## Au$_3$Ga$_4$InSr$_2$ (space group #115)
DFT-r2SCAN results
D(E$_F$): 0.39 per eV per atom